Simulation summary

crystal  system  method  remark  energy change on moving the solute from a substitutional site in bulk Nb to its most stable site on either fracture surface [eV]
cobalt at the Σ5 (210)[001] symmetric tilt grain boundary in bcc niobium  one segregated atom for every 0.98 nm² of boundary  DFT-r2SCAN  not checked against measurements; the two sides sheared, so it depends on the coverage  -0.08